Calculated properties

tetragonal Ag2ZnSnS4 in I-4, Ge atom occupying a Sn lattice site (Ge_{Sn}), 1/4 substitution by AM05 (remark: doubtful: it includes the strain energy of another functional's geometry) → substitution energy 0.15 eV